PET-OMAD-S (machine-learned potential) predicts that VWSi4 (Cmmm) (+0.5% axial strain in the [100] direction) has an E_strain of 0.392 meV/atom and an axial stress under uniaxial loading (tensile positive) of 1.933 GPa.